First-principles data

Formula & Space group & Functional & Cell volume per atom [Å³ per atom] \\
\hline
NbNi₂Al₃ & P4/mmm, #123 & vdW-DF & 14.2 \\